formula & space group & measured & functional & result \\
\hline
L12 Fe3Ni & - & - & r2SCAN & ρ_calc 8.06 g cm⁻³; E_compound − E_competing phases 85 meV per atom; cohesive energy 4.64 eV atom⁻¹; D(EF) 0.97 per eV per atom \\
Ba3Ni2As2H4 & I4/mmm & - & r2SCAN & ρ_calc 5.18 g cm⁻³; E_compound − E_competing phases 47 meV per atom; cohesive energy 3.44 eV atom⁻¹; D(EF) 0.30 per eV per atom \\
pyrite FeS2 & - & density 5.02 g/cm³ (pyrite) & PBEsol & ρ_calc 5.28 g cm⁻³ \\
LiBF4 & I41/a & LiBF4 (orthorhombic): density 1.967 g/cm³ & r2SCAN & ρ_calc 2.42 g cm⁻³; E_compound − E_competing phases 39 meV per atom; cohesive energy 5.02 eV atom⁻¹ \\
beta-Li2O3Ti & - & density 3.42 g/cm³ & r²SCAN+rVV10 & ρ_calc 3.49 g cm⁻³; E_compound − E_competing phases -62 meV per atom; cohesive energy 5.70 eV atom⁻¹ \\
SrCu2In & R-3m & - & r2SCAN & ρ_calc 5.91 g cm⁻³; cohesive energy 3.21 eV atom⁻¹; D(EF) 0.493 per eV per atom \\
LuRh2Y & Amm2 & - & r2SCAN & ρ_calc 9.60 g cm⁻³; E_compound − E_competing phases 115 meV per atom; cohesive energy 5.66 eV atom⁻¹; D(EF) 0.18 per eV per atom \\
CaSiH & Cmcm & - & r²SCAN+rVV10 & ρ_calc 2.31 g cm⁻³; E_compound − E_competing phases 69 meV per atom; cohesive energy 3.63 eV atom⁻¹; D(EF) 0.22 per eV per atom \\
Zr(SeO3)2 & P-3 & Zr(SeO3)2 (phase not stated): density 4.3 g/cm³ & r2SCAN & ρ_calc 3.96 g cm⁻³; E_compound − E_competing phases 27 meV per atom; cohesive energy 4.85 eV atom⁻¹ \\
F6I2W & C2/m & - & optB86b-vdW & ρ_calc 4.34 g cm⁻³; E_compound − E_competing phases 42 meV per atom \\
mariinskite (BeCr2O4) & - & density 4420 kg/m³ & r²SCAN+U & ρ_calc 4.63 g cm⁻³; E_compound − E_competing phases -15 meV per atom \\
Ca2Hg2Sr & I4/mmm & - & PBEsol & ρ_calc 6.24 g cm⁻³; D(EF) 0.75 per eV per atom \\
LaSi & Cmcm & LaSi (orthorhombic, Pnma): density 5.386 g/cm³ (X-ray density) & r2SCAN & ρ_calc 5.35 g cm⁻³; E_compound − E_competing phases -33 meV per atom; cohesive energy 5.11 eV atom⁻¹; D(EF) 0.46 per eV per atom \\
CaCl2 & R-3m & CaCl2 (Pnnm): density 2.16 g/cm³ (298 K), cohesive energy 4.281 eV per atom (298 K) & r²SCAN+rVV10 & ρ_calc 2.25 g cm⁻³; cohesive energy 4.39 eV atom⁻¹ \\
cubic H6K2Si & - & - & r2SCAN & ρ_calc 1.60 g cm⁻³; E_compound − E_competing phases -84 meV per atom; cohesive energy 2.52 eV atom⁻¹ \\
Cl3Sc & Pm-3m & Cl3Sc (R-3): density 2.4 g/cm³ (298 K) & r2SCAN & ρ_calc 2.05 g cm⁻³ \\
Li2S3U & C2/m & - & r2SCAN & ρ_calc 4.79 g cm⁻³; E_compound − E_competing phases -25 meV per atom; cohesive energy 4.61 eV atom⁻¹; D(EF) 0.17 per eV per atom \\
MnF4 & Pna21 & - & r²SCAN+U & ρ_calc 2.10 g cm⁻³; E_compound − E_competing phases 22 meV per atom \\
Br2ClGaO6 & P21/m & - & r2SCAN & ρ_calc 3.18 g cm⁻³; E_compound − E_competing phases 314 meV per atom; cohesive energy 2.62 eV atom⁻¹ \\
CaCu4Al & Cmmm & - & PBEsol & ρ_calc 5.89 g cm⁻³; D(EF) 0.50 per eV per atom \\
Li5Hg2Bi5 & I4mm & - & r²SCAN+rVV10 & ρ_calc 8.61 g cm⁻³; cohesive energy 2.19 eV atom⁻¹; D(EF) 0.265 per eV per atom \\
Be4CuSc & P6/mmm & - & r2SCAN & ρ_calc 3.64 g cm⁻³; E_compound − E_competing phases -1 meV per atom; cohesive energy 4.07 eV atom⁻¹; D(EF) 0.32 per eV per atom \\
CCl2Ti2 & P-3m1 & - & r²SCAN+rVV10 & ρ_calc 3.85 g cm⁻³; E_compound − E_competing phases -103 meV per atom; cohesive energy 5.70 eV atom⁻¹; D(EF) 0.31 per eV per atom \\
IrO4PSn3 & R3 & - & r²SCAN+rVV10 & ρ_calc 7.81 g cm⁻³; E_compound − E_competing phases -64 meV per atom; cohesive energy 5.27 eV atom⁻¹ \\
Nb6ReRh & Pm-3 & - & r2SCAN & ρ_calc 10.24 g cm⁻³; E_compound − E_competing phases 22 meV per atom; cohesive energy 6.70 eV atom⁻¹; D(EF) 0.84 per eV per atom \\
KNa2O4P & I-42m & - & r2SCAN & ρ_calc 2.70 g cm⁻³; E_compound − E_competing phases -3 meV per atom; cohesive energy 4.60 eV atom⁻¹ \\
Cu2NaS2 & P4mm & - & r2SCAN & ρ_calc 3.73 g cm⁻³; D(EF) 0.42 per eV per atom \\
Na5CuO2S & P4/mmm & - & r2SCAN & ρ_calc 2.43 g cm⁻³; E_compound − E_competing phases -14 meV per atom; cohesive energy 3.26 eV atom⁻¹ \\
HoO6TaTi & Pna21 & - & r2SCAN & ρ_calc 7.81 g cm⁻³; E_compound − E_competing phases -8 meV per atom \\
Ra2AuSb & Fm-3m & - & r2SCAN & ρ_calc 8.39 g cm⁻³; E_compound − E_competing phases 6 meV per atom; cohesive energy 3.23 eV atom⁻¹ \\
Pt5PbGe & P4/mmm & - & r2SCAN & ρ_calc 17.64 g cm⁻³; E_compound − E_competing phases 10 meV per atom; cohesive energy 5.28 eV atom⁻¹; D(EF) 0.12 per eV per atom \\
KNaV2O6 & C2/c & - & r2SCAN & ρ_calc 2.91 g cm⁻³; E_compound − E_competing phases -13 meV per atom; cohesive energy 5.37 eV atom⁻¹ \\